First-principles data

* SnGeSe₂ (space group C2): SCAN (remark: doubtful: it includes the strain energy of another functional's geometry) energy relative to the C2/m order -6.618 meV/atom
* ScICl (space group P1), Cm order: MACE-MPA-0 (machine-learned potential) (remark: doubtful: it includes the strain energy of another functional's geometry) energy relative to the C2/m order -6.401 meV/atom
* lead cadmium tin selenide Pb₂Cd₂SnSe₅ (space group P1̄), P-1 order with 50% unlike pairs: DFT-HSE06 (remark: doubtful: it includes the strain energy of another functional's geometry) energy relative to the C2/m order -7.416 meV/atom